| Crystal | Case | Method | Remark | Electron-impact ionization rate constant (Maxwellian EEDF, T$_e$ = 2 eV) [m³/s] | Electron-impact ionization rate constant (Maxwellian EEDF, T$_e$ = 3 eV) [m³/s] | Electron-impact ionization rate constant (Maxwellian EEDF, T$_e$ = 5 eV) [m³/s] | Electron-impact ionization rate constant (Maxwellian EEDF, T$_e$ = 10 eV) [m³/s] |
|---|---|---|---|---|---|---|---|
| gaseous V(O)Me | name: methyloxovanadium | binary-encounter-Bethe (BEB) theory on G0W0 levels//ωB97X-D3(BJ) | not checked against measurements | 3.8e-16 | 2.6e-15 | 1.5e-14 | 7.1e-14 |
| gaseous Ru(CO)4(NCMe) | name: (acetonitrile)tetracarbonylruthenium | binary-encounter-Bethe (BEB) theory on G0W0 levels//ωB97X-D3(BJ) | not checked against measurements | 1.2e-15 | 6.8e-15 | 3.5e-14 | 1.7e-13 |
| gaseous CFClI2 | name: chlorofluorodiiodomethane | binary-encounter-Bethe (BEB) theory on G0W0 levels//ωB97X-D3(BJ) | not checked against measurements | 6.3e-16 | 4.8e-15 | 2.8e-14 | 1.3e-13 |
| gaseous AlMe3(NMe3) | name: trimethyl(trimethylamine)aluminium | binary-encounter-Bethe (BEB) theory on G0W0 levels//ωB97X-D3(BJ) | not checked against measurements | 6.8e-16 | 5.4e-15 | 3.5e-14 | 1.8e-13 |
| gaseous ScCl2(NEt2) | name: dichloro(diethylamido)scandium | binary-encounter-Bethe (BEB) theory on Hartree-Fock orbitals with an ωB97M-V threshold | not checked against measurements | 5.3e-16 | 4.2e-15 | 2.8e-14 | 1.5e-13 |
| gaseous MoMe2 | name: dimethylmolybdenum | binary-encounter-Bethe (BEB) theory on G0W0 levels//ωB97X-D3(BJ) | not checked against measurements | 1e-15 | 6e-15 | 3e-14 | 1.2e-13 |
| gaseous YCl2(OEt) | name: dichloro(ethoxo)yttrium | binary-encounter-Bethe (BEB) theory on G0W0 levels//ωB97X-D3(BJ) | not checked against measurements | 4.1e-16 | 3.7e-15 | 2.6e-14 | 1.3e-13 |
| gaseous GaCl2(OH2) | name: aquadichlorogallium | binary-encounter-Bethe (BEB) theory on G0W0 levels//ωB97X-D3(BJ) | not checked against measurements | 3.7e-16 | 2.9e-15 | 1.8e-14 | 9.1e-14 |
| gaseous Ru(PhEt)(cod) | name: (1,5-cyclooctadiene)(ethylbenzene)ruthenium | binary-encounter-Bethe (BEB) theory on G0W0 levels//ωB97X-D3(BJ) | not checked against measurements | 3.5e-15 | 1.9e-14 | 9.4e-14 | 4.1e-13 |
| gaseous BF3(NH3) | name: amminetrifluoroboron | binary-encounter-Bethe (BEB) theory on G0W0 levels//ωB97X-D3(BJ) | not checked against measurements | 2.6e-17 | 4.1e-16 | 4.5e-15 | 3.5e-14 |
| gaseous NbCl4(NHtBu) | name: (tert-butylamido)tetrachloroniobium | binary-encounter-Bethe (BEB) theory on Hartree-Fock orbitals with an ωB97M-V threshold | not checked against measurements | 3.8e-16 | 3.9e-15 | 3e-14 | 1.8e-13 |
| gaseous InCl2(NiPr2) | name: dichloro(diisopropylamido)indium | binary-encounter-Bethe (BEB) theory on G0W0 levels//ωB97X-D3(BJ) | not checked against measurements | 6.8e-16 | 5.7e-15 | 3.9e-14 | 2.1e-13 |
| gaseous Co(CO)2(NO) | name: dicarbonyl(nitrosyl)cobalt | binary-encounter-Bethe (BEB) theory on G0W0 levels//ωB97X-D3(BJ) | not checked against measurements; spin-contaminated | 4.2e-16 | 2.7e-15 | 1.5e-14 | 7.8e-14 |
| gaseous Sn(GeH3)Cl3 | name: trichloro(germyl)tin | binary-encounter-Bethe (BEB) theory on G0W0 levels//ωB97X-D3(BJ) | not checked against measurements | 3.7e-16 | 3.6e-15 | 2.6e-14 | 1.4e-13 |
| gaseous YCl2(NEt2) | name: dichloro(diethylamido)yttrium | binary-encounter-Bethe (BEB) theory on Hartree-Fock orbitals with an ωB97M-V threshold | not checked against measurements | 6.4e-16 | 4.8e-15 | 3e-14 | 1.6e-13 |
| gaseous GaF2Cl | name: chlorodifluorogallium | binary-encounter-Bethe (BEB) theory on G0W0 levels//ωB97X-D3(BJ) | not checked against measurements | 5e-17 | 6.7e-16 | 6.2e-15 | 4.1e-14 |
| gaseous Ru(allyl)(CO) | name: (allyl)(carbonyl)ruthenium | binary-encounter-Bethe (BEB) theory on G0W0 levels//ωB97X-D3(BJ) | not checked against measurements | 1.2e-15 | 6.9e-15 | 3.4e-14 | 1.5e-13 |
| gaseous SiMe2I | name: iododimethylsilicon | binary-encounter-Bethe (BEB) theory on G0W0 levels//ωB97X-D3(BJ) | not checked against measurements | 8.4e-16 | 5.5e-15 | 3e-14 | 1.3e-13 |
| gaseous Ni(OH)(hfac) | name: (hexafluoroacetylacetonato)(hydroxo)nickel | binary-encounter-Bethe (BEB) theory on Hartree-Fock orbitals with an ωB97M-V threshold | not checked against measurements; its ionization threshold is unsure | 1.4e-16 | 1.3e-15 | 1.1e-14 | 7.7e-14 |
| gaseous SiHMe(OEt)2 | name: diethoxy(methyl)silane (DEMS) | binary-encounter-Bethe (BEB) theory on G0W0 levels//ωB97X-D3(BJ) | not checked against measurements | 3e-16 | 3.1e-15 | 2.3e-14 | 1.4e-13 |
| gaseous MoI | name: molybdenum monoiodide | binary-encounter-Bethe (BEB) theory on G0W0 levels//ωB97X-D3(BJ) | not checked against measurements | 1.4e-15 | 7.9e-15 | 3.6e-14 | 1.3e-13 |
| gaseous TiMe4 | name: tetramethyltitanium | binary-encounter-Bethe (BEB) theory on G0W0 levels//ωB97X-D3(BJ) | not checked against measurements | 5.3e-16 | 4.2e-15 | 2.6e-14 | 1.3e-13 |
| gaseous MoBr(CO)4 | name: bromotetracarbonylmolybdenum | binary-encounter-Bethe (BEB) theory on G0W0 levels//ωB97X-D3(BJ) | not checked against measurements | 8.8e-16 | 5.8e-15 | 3.2e-14 | 1.5e-13 |
| gaseous Sn(CH2tBu)Cl3 | name: trichloro(neopentyl)tin | binary-encounter-Bethe (BEB) theory on G0W0 levels//ωB97X-D3(BJ) | not checked against measurements | 4.4e-16 | 4.5e-15 | 3.4e-14 | 1.9e-13 |